Formula & Space group & Theory & Remark & Highest phonon wavenumber at q = 0 (without LO–TO splitting) [cm^-1] \\
\hline
CrHfN4Ti2 & Pmmm, orthorhombic & MACE-MPA-0 (machine-learned potential) & without LO-TO splitting & 498 \\
GeIn & Pm-3m, cubic & PBE & without LO-TO splitting & 92 \\